Simulation summary

Tb₄AgGa₁₂ [Im3̄m, #229] by r2SCAN (remark: 4f levels left out) -> calculated band gap 0.00 eV
CaPt₂In₃ [C2/m, #12] by r2SCAN -> formation energy -0.68 eV/atom
LaY₃₁Ag₃₂ [Im3̄m, #229] by r2SCAN -> density 6.88 g/cm³, energy above competing phases 0 meV/atom, cohesive energy 3.81 eV/atom, states at Fermi level 0.57 per eV per atom
CeNiAl [P6̄2m, #189] by r2SCAN -> density 6.84 g/cm³, energy above competing phases -25 meV/atom, cohesive energy 4.62 eV/atom, states at Fermi level 0.64 per eV per atom